r²SCAN+rVV10 run on Mg4N5Re [No. 87] finished: highest hole effective mass in any crystal direction = 0.65 m0, energy separation between the highest and second-highest valence bands at the VBM k-point = 0.00 eV, minimum energy separation to the next conduction band for states near the CBM = 1.10 eV, minimum splitting between the top two valence bands near the VBM = 0.00 eV, limited conduction-band density-of-states mass = 0.76 m0
r²SCAN+rVV10 run on Hg5As2I4 [I-4] finished: highest hole effective mass in any crystal direction = 1.49 m0, energy separation between the highest and second-highest valence bands at the VBM k-point = 0.24 eV, minimum energy separation to the next conduction band for states near the CBM = 1.71 eV, minimum splitting between the top two valence bands near the VBM = 0.02 eV, energy of the lowest opposite-spin conduction state above the conduction band minimum = 0.00 eV, energy separation between the VBM and the opposite-spin valence band edge = 0.00 eV
r²SCAN+rVV10 run on Ag2Br6Pt [No. 148] finished: highest hole effective mass in any crystal direction = 5.33 m0, energy separation between the highest and second-highest valence bands at the VBM k-point = 0.02 eV, minimum energy separation to the next conduction band for states near the CBM = 0.18 eV, minimum splitting between the top two valence bands near the VBM = 0.00 eV, m*_max (electrons and holes, all directions) = 5.33 m0, greater of the density-of-states masses mde and mdh = 7.96 m0
r²SCAN run on CaH4I2Si2 [No. 42] (remark: or more) finished: highest hole effective mass in any crystal direction = 50 m0
r²SCAN run on zinc peroxide (ZnO2) [No. 205] finished: highest hole effective mass in any crystal direction = 1.24 m0, energy separation between the highest and second-highest valence bands at the VBM k-point = 0.00 eV, minimum energy separation to the next conduction band for states near the CBM = 0.36 eV, minimum splitting between the top two valence bands near the VBM = 0.00 eV
r²SCAN+rVV10 run on indium monosulfide (InS) [No. 139] finished: highest hole effective mass in any crystal direction = 0.56 m0, energy separation between the highest and second-highest valence bands at the VBM k-point = 1.67 eV, minimum energy separation to the next conduction band for states near the CBM = 3.76 eV, minimum splitting between the top two valence bands near the VBM = 1.46 eV, larger of the average electron and hole effective masses = 0.33 m0, contrast in directionality between electrons and holes = 16.8
r²SCAN run on Cl3In2Tl [No. 63] finished: highest hole effective mass in any crystal direction = 1.96 m0, density of states effective mass of holes mdh = 0.82 m0, energy separation between the highest and second-highest valence bands at the VBM k-point = 1.43 eV, minimum splitting between the top two valence bands near the VBM = 1.17 eV
r²SCAN run on In4S3 [No. 58] finished: highest hole effective mass in any crystal direction = 1.76 m0, energy separation between the highest and second-highest valence bands at the VBM k-point = 0.26 eV, minimum energy separation to the next conduction band for states near the CBM = 0.20 eV, minimum splitting between the top two valence bands near the VBM = 0.19 eV, energy of the lowest opposite-spin conduction state above the conduction band minimum = 0.00 eV, energy separation between the VBM and the opposite-spin valence band edge = 0.00 eV
r²SCAN+rVV10 run on Cl2NbSe2 [No. 12] finished: highest hole effective mass in any crystal direction = 6.52 m0, energy separation between the highest and second-highest valence bands at the VBM k-point = 1.11 eV, minimum energy separation to the next conduction band for states near the CBM = 0.87 eV, minimum splitting between the top two valence bands near the VBM = 0.89 eV, mean conduction-band effective mass parallel to the layers = 0.70 m0
r²SCAN+rVV10 run on AgIn2PS2 [No. 119] finished: highest hole effective mass in any crystal direction = 0.96 m0, energy separation between the highest and second-highest valence bands at the VBM k-point = 0.00 eV, minimum energy separation to the next conduction band for states near the CBM = 1.77 eV, minimum splitting between the top two valence bands near the VBM = 0.00 eV, larger of the average electron and hole effective masses = 0.75 m0
r²SCAN+rVV10 run on ordered AgI0.5Cl0.5 [No. 156] finished: highest hole effective mass in any crystal direction = 5.03 m0, energy separation between the highest and second-highest valence bands at the VBM k-point = 0.00 eV, minimum energy separation to the next conduction band for states near the CBM = 2.13 eV, minimum splitting between the top two valence bands near the VBM = 0.00 eV, larger of the average electron and hole effective masses = 1.11 m0
r²SCAN+rVV10 run on Bi3Cl2IS [No. 12] (remark: or more) finished: highest hole effective mass in any crystal direction = 50 m0